Calculated properties

Q: What does SevenNet-l3i5 (machine-learned potential) give for ilmenite-type sodium niobate (space group R-3) (-2% biaxial strain in the (0001) plane)?
A: The energy relative to the unstrained structure is 8.628 meV per atom and the mean in-plane stress (negative in compression) is -5.184 GPa.